Calculated properties

Formula; Space group; Theory; Result
C16H20N2; P21/c; HSE06; calculated bandgap 3.8 eV
ScHfMo4; F-43m; r²SCAN; Fermi-level density of states 0.72 per eV per atom
Ti3Ni2Si3; Cmcm; r²SCAN; "CIELAB lightness L* 76; colour parameter a* -1; CIE b* 3; colour coordinate C* (CIELAB) 3"
LaFe4Al8; I4/mmm; r²SCAN; "average Bader volume of La 20.5 Å3; average Bader volume of Fe 18.6 Å3; average Bader volume of Al 13.0 Å3"
Na3SrEu2BiSb2; Amm2; r²SCAN+rVV10; "distance to the convex hull 3 meV per atom; cohesion energy 2.99 eV atom⁻¹; density 5.44 g cm⁻³; energy of formation including the spin-orbit interaction -0.950 eV atom⁻¹"
RhF3 (rhodium(III) fluoride); C2/c; r²SCAN; energy offset between the first and second valence bands 0.08 eV
Ba6Sr8Ca; R-3; r²SCAN; bulk modulus B 10 GPa
Np(BF4)3; P63/m; r²SCAN; "distance to the convex hull 0.0 meV per atom; cohesion energy 5.44 eV atom⁻¹; density 3.97 g cm⁻³; energy of formation including the spin-orbit interaction -3.332 eV atom⁻¹"